Simulation summary

Pb2VO2F5 in P-1 by DFT-r2SCAN → energy of formation -2.6 eV/atom
LaO(OH) in P21/m by DFT-r2SCAN → electrons per atom (filled shells, La 5d) 1.1, band centre from the valence band top (filled shells, La 5d) -1.75 eV, electrons per atom (filled shells, La 4f) 0.2, band centre from the valence band top (filled shells, La 4f) -0.97 eV, electrons per atom (filled shells, O 2p) 4.8, band centre from the valence band top (filled shells, O 2p) -1.65 eV
C15H10BrClO3 in P-1 by r2SCAN+rVV10 → nearest neighbours (C–H) 1.08 Å, nearest neighbours (C–O) 1.21 Å, nearest neighbours (C–C) 1.38 Å, nearest neighbours (C–Cl) 1.74 Å, nearest neighbours (C–Br) 1.90 Å
NdGa2Al2 in I4/mmm by DFT-r2SCAN → states at the Fermi level per eV per atom of its element (Nd 5d) 0.69, states at the Fermi level per eV per atom of its element (Ga 4s) 0.097, states at the Fermi level per eV per atom of its element (Ga 4p) 0.32, states at the Fermi level per eV per atom of its element (Al 3p) 0.14
CrAgAl2 in P4/mmm by DFT-r2SCAN → field gradient Vzz (Cr) 3.71 ×10²¹ V/m², field gradient's asymmetry (Cr) 0.00, quadrupole coupling size (Cr) 13.5 MHz, highest NQR line (Cr) 6.73 MHz, field gradient Vzz (Ag) 0.96 ×10²¹ V/m², field gradient's asymmetry (Ag) 0.00
Hf2Pd2InBi in I-42d by DFT-r2SCAN → electron mass (in the ab plane) 0.48 m_e, electron mass (along c) 0.69 m_e
C2H3CdCl2N3S in P21/c by r2SCAN+rVV10 → elastic constant (C44) 15.6 GPa, elastic constant (C55) 7.2 GPa, elastic constant (C66) 10.7 GPa, elastic constant (C15) -1.2 GPa, elastic constant (C25) 0.0 GPa, elastic constant (C35) 3.6 GPa
Hf2MoRu in P4/mmm by DFT-r2SCAN → volume 17 Å³/atom